Within rev-vdW-DF2//r2SCAN+rVV10, the reaction H(g) → H(surface) on 4H-SiC(000-1) terminated by one H per top-layer C atom, after adsorption of 4.1 H nm⁻² (0.98 nm² cell) (remark: r2SCAN+rVV10 missed its lab check on metals; a rebuilt layer, which a real surface needn't reach; on the hexagonally stacked one of this polytype's two terraces) is found to have a mean reaction energy (from zero up to this coverage) of -2.07 eV.
Within r2SCAN molecular dynamics, the recoil ejection of NH3 from the surface of AlN(0001) with 0.75 ML NH2 and 0.25 ML NH3 on top Al sites (kick along the outward normal to the group NH3 as a whole, which has 1 N-Al bond to the surface and whose N lies 0.61 Å below the highest atom, 1.00 nm² cell at 0 K, one trajectory after a recoil of 2.618 eV) (remark: may be off, as the trajectory didn't conserve energy well) is found to have a rise of the NH3 (at 10.3 fs) of 0.52 Å, a rise of the NH3 (at 23.8 fs) of 1.04 Å, a rise of the NH3 (at 40.3 fs) of 1.50 Å, a rise of the NH3 (at 64.3 fs) of 2.03 Å, a rise of the NH3 (at 89.8 fs) of 2.51 Å and a rise of the NH3 (at 119.8 fs) of 3.01 Å.
Within HSE06, a Hf–Hf defect pair (Hf_Y–Hf_Y) in bixbyite yttrium sesquioxide (charge -1, spin 1/2, on the Y site with 6 O at a mean 2.28 Å and the Y site with 6 O at a mean 2.28 Å, about C1 symmetry, nucleus: Hf with 5 O at 2.07 to 2.26 Å, part of the defect, 3.88 Å from the atom with the most spin) (remark: hardly checked against measurements for such a metal; the isotropic part lacks core polarization) is found to have an isotropic ¹⁷⁷Hf hyperfine coupling a of -0.81 MHz and an axial ¹⁷⁷Hf hyperfine coupling b (A∥ = a + 2b) of 0.32 MHz.
Within PBEsol on HSE06 geometries, substitutional Ru in diamond-cubic germanium (at the measured lattice, charge -1, spin 1/2, about C3v symmetry, nucleus: Ge with 4 Ge at 2.44 to 2.45 Å, 6.1 Å from the atom with the most spin, mean of 3 alike) (remark: sensitive to the k-mesh; rough, as it's sensitive to the k-mesh; the isotropic part lacks core polarization) is found to have an isotropic ⁷³Ge hyperfine coupling a of -24.6 MHz and an axial ⁷³Ge hyperfine coupling b (A∥ = a + 2b) of -0.31 MHz.
Within harmonic transition-state theory on rev-vdW-DF2, the surface reaction cyclo[CH(SiCl)CHCHCHCH](ads) → cyclo[CH(Si)CHCHCHCH](ads) + Cl(ads) on ScSi(010) with Sc/Si termination (cell with c < a < b) (remark: this method missed its lab check on barriers) is found to have a log10 of the forward rate constant in s⁻¹ (200 °C) of 12.2, a log10 of the forward rate constant in s⁻¹ (300 °C) of 12.2, a log10 of the forward rate constant in s⁻¹ (400 °C) of 12.2 and a log10 of the backward rate constant in s⁻¹ (300 °C, per site at unit coverages) of -3.6.
Within RPBE//r2SCAN+rVV10, the reaction Zr(dmae)* + F* + Hdmae(g) → Zr(dmae)2* + HF(g) (dmae = 2-dimethylaminoethoxide) at a top Zr atom (originally bonded to 6 F; already out on the surface, 6.4 Å from its lattice site) on fluorinated monoclinic ZrO2(-111), with 18.0 F per nm² (in a rebuilt form of the surface, 1.33 nm² cell) (remark: not checked against measurements; includes a rearrangement of the surface; the surface has many rebuilt forms, and lower ones may exist; the surface is metastable, as it has a lower form) is found to have a reaction energy of the ligand's uptake of 0.83 eV.
Within TASK on r2SCAN geometries, heavily germanium-doped BP (F-43m, 2.7×10²¹ dopant atoms/cm³ on 6.25% of the phosphorus sites) (periodic array of neutral dopants, at the undoped r2SCAN lattice, no spin-orbit coupling) (remark: not checked against measurements) is found to have a dopant scattering potential for holes (rms matrix element times cell volume, between states 0.98 Å⁻¹ apart and 0.48 eV from the band edge) of 99 eV Å³.
Within r2SCAN ΔSCF, an Al–N defect pair (Al_C–N_C) in diamond (carbon) (charge -2, atom: C with 3 C at 1.51 to 1.52 Å and 1 Al at 1.87 Å, 1.9 Å from the defect) (remark: such values missed their lab check; one k-point can split like atoms by about 0.3 eV) is found to have a core-level C 1s binding-energy shift (relative to the perfect crystal) of -3.83 eV, an initial-state part of the C 1s shift (relative to the perfect crystal) of -3.94 eV and a final-state (screening) part of the C 1s shift (relative to the perfect crystal) of 0.11 eV.
The ligand transfer F* + HBr → Br* + HF, which hands Br to a top Si atom (originally bonded to 3 O and 1 F) on crystalline SiO2 in the α-cristobalite form, (101) face, with 4.9 F atoms/nm² (1.63 nm² cell) was studied in RPBE//r2SCAN+rVV10 (remark: not checked against measurements), where its adsorption energy before reaction (negative if bound) equals 0.10 eV, its reaction energy (from the separated reactants to the separated products) equals 0.60 eV, its reaction energy (from the separated reactants to the adsorbed products, before desorption) equals 0.68 eV and its desorption energy of the gaseous product equals -0.07 eV.
Within ωB97X-D3(BJ), the gas-phase reaction of Sc(N(CH3)2)3 with CH3 to form Sc(CH3NCH2)(N(CH3)2)2 and CH4 is found to have a C-H distance (reacting bond in the first reactant) of 1.11 Å, a C-H Mayer bond order (reacting bond in the first reactant) of 0.95, a Hirshfeld charge on the Sc in the first reactant of 0.68 e and a Hirshfeld charge on the C at the reaction site in the first reactant of -0.07 e.
Within rev-vdW-DF2//r2SCAN+rVV10, SiH(NMe2)3 adsorbed on fluorinated rutile SnO2(110), with 4.7 terminal F and 4.7 bridging F per nm² (coverage 0.78 per nm², intact) (remark: not checked against measurements; the gap nearly closes, so it's sensitive to the cell and method; depends on the slab's thickness; at best metastable, as a reacted form is lower in r2SCAN+rVV10) is found to have an adsorption energy (negative if bound) of -1.73 eV.
C interstitial near the nitrided SiO2/4H-SiC interface on the polar (0001) and (000-1) faces (5.4 Å into the 4H-SiC from interface 2, the C face, (000-1), of 4H-SiC against nitrided SiO2, bonded to 1 C + 2 Si at charge +2, bonded to 4 Si at charge -2, Fermi level at the VBM of 4H-SiC, against graphite) was studied in HSE06 (remark: one site in one model; the defect moves or rebonds away from this site; its depth differs with its charge; not checked against measurements), where its formation energy (charge -2) equals 12.10 eV.
Within r²SCAN, a Cr substitutional on In in zinc blende indium monophosphide (net spin 2 μB at charge +1 and 3 μB at charge 0) (remark: may be a broken-symmetry spin state; this method missed its lab check) is found to have a transition level above valence band (+1/0) of 0.30 eV and a transition level below conduction band (+1/0) of 0.73 eV. In the lab, InP (F-43m) shows a defect level above the valence band of 0.56 eV (for Cr, donor, isolated substitutional, temperature-dependent Hall) and a defect level above the valence band of 0.56 eV (for Cr, donor, Cr4+/Cr3+, temperature-dependent Hall effect).
gaseous PBr (name: phosphorus monobromide) was studied in G0W0@ωB97X-D3(BJ)//ωB97X-D3(BJ) (remark: not checked against measurements), where its binding energy of occupied level 1 (counted from the highest, with levels of like energy grouped) equals 9.3 eV, its binding energy of occupied level 2 (counted from the highest, with levels of like energy grouped) equals 11.6 eV, its binding energy of occupied level 3 (counted from the highest, with levels of like energy grouped) equals 12.1 eV, its binding energy of occupied level 4 (counted from the highest, with levels of like energy grouped) equals 12.5 eV, its binding energy of occupied level 5 (counted from the highest, with levels of like energy grouped) equals 12.9 eV and its binding energy of occupied level 6 (counted from the highest, with levels of like energy grouped) equals 17.4 eV.
Within rev-vdW-DF2, Sc(Me-amd)3 adsorbed on Al/Sc-terminated Al3Sc(111) precovered with 6.9 CH3 per nm² (2.03 nm² cell, Me-amd: N,N'-dimethylacetamidinate) is found to have a net Bader charge on the adsorbate of -0.02 e, a work function change on adsorption of -0.46 eV and a highest harmonic wavenumber of the adsorbate of 3056 cm-1.
Within r2SCAN + one-dimensional multiphonon theory with HSE06 coupling, interstitial N in BN (space group F-43m) (net spin 1 μB at charge 0 and 0 μB at charge -1) (remark: the carrier changes its orbital on the way; other routes probably dominate; such values missed their lab check badly, and real capture can be far faster) is found to have a direct multiphonon capture cross-section at 300 K (electron capture at charge 0) of 5e-24 cm².
hydroxylated m-ZrO2(001) (7.5 bridging OH/nm²) after adsorption of 3.7 HF/nm² (1.07 nm² cell) was studied in r2SCAN+rVV10, where its highest occupied level of the slab's upper half (relative to vacuum) equals -7.53 eV and its lowest unoccupied level of the slab's upper half (relative to vacuum) equals -3.11 eV.
Within transition-state theory on ωB97M-V//r2SCAN+rVV10, the reaction O-H* + O-SiH(NMe2)2* → (O)2SiH(NMe2)* + HNMe2 (later ligand exchange; following O-H* + SiH(NMe2)3 → O-SiH(NMe2)2* + HNMe2; the grafted Si is bonded to one O of the surface) on hydroxylated α-Al2O3(0001), with 15.3 bridging OH per nm² (1.37 nm² cell) (remark: r2SCAN+rVV10 missed its lab check on barriers; a higher saddle may lie on the way; a lower path may exist) is found to have a log10 of the rate constant of crossing the barrier in s⁻¹ (100 °C) of 0.0, a log10 of the rate constant of crossing the barrier in s⁻¹ (200 °C) of 2.6, a log10 of the rate constant of crossing the barrier in s⁻¹ (300 °C) of 4.3 and a log10 of the rate constant of crossing the barrier in s⁻¹ (400 °C) of 5.5.
Within PBEsol ΔSCF on r2SCAN+rVV10 geometries, an N atom (bonded to 2 C and Zr; one of 2 alike) of intact adsorbed Zr(NMe2)4 on monoclinic HfO2(-111) fluorinated to 18.3 F atoms/nm² (coverage 0.76 per nm²) (remark: not checked against measurements; the surface is metastable, as it has a lower form; a bond of the surface opens) is found to have a core-level N 1s binding-energy shift (relative to N bonded to 2 C and Zr in gaseous Zr(NMe2)4) of 1.50 eV.
A Zn atom (neighbours O at 1.97, 2.03, 2.04, 2.12 and 2.48 Å; nearest metal Ga at 2.87 Å) in amorphous gallium zinc oxide with an atomic Ga:Zn ratio of 1:1 (defect-free, quenched sample 7) was studied in r2SCAN ΔSCF (remark: not checked against measurements; a learned potential made the glass), where its core-level Zn 2p binding-energy shift (relative to its element's mean in the defect-free film) equals 0.28 eV.
the reaction 2 NiCp(NO)(g) + 3/2 [AlCl3]2(g) + 15/2 H2(g) → Ni2Al3(s) + 2 CpH(g) + N2(g) + 9 HCl(g) + 2 H2O(g) was studied in rev-vdW-DF2 (remark: this method missed its lab check, putting depositions too far uphill), where its electronic reaction energy equals 3.08 eV, its reaction free energy with each gas at 1 bar (200 °C) equals 1.02 eV, its reaction free energy with each gas at 1 bar (300 °C) equals 0.51 eV and its reaction free energy with each gas at 1 bar (400 °C) equals 0.02 eV.
a shorted capacitor of polar (Pca21) Hf0.5Zr0.5O2 (001) between Si-ended CoSi2(001) electrodes (8 cation planes thick, ordered alloy, fluorite-type CoSi2 strained to fit the film, abrupt single-domain model, polarization counted from cubic fluorite, with 1/2 N added for each outermost cation at its top interface) was studied in TASK on r2SCAN+rVV10 geometries (remark: not checked against measurements; the electrode is strained by up to 5.1%), where its difference between the polarities in the two interfaces' mean electron barrier (polarized up minus down) equals -0.13 eV.
Ag at the Σ5 (310)[001] symmetric tilt grain boundary in bcc W (one solute atom per 0.79 nm²) was studied in PBEsol (remark: only its sign in r2SCAN was checked against measurements), where its Rice-Wang change in the work of separation per solute atom (negative if embrittling) (solute at its most stable site on either fracture surface) equals -2.23 eV.
Ti impurity in iridium(IV) oxide (space group P42/mnm, No. 136) (rich limits set by the pure elements or spontaneous vacancies, ignoring other compounds) was studied in r²SCAN (remark: this method missed its lab check; this route is in doubt), where its equilibrium activation energy of diffusion by Ir vacancies, from its most stable site (Ir-rich) equals 8.61 eV and its equilibrium activation energy of diffusion by Ir vacancies, from its most stable site (O-rich) equals 5.75 eV.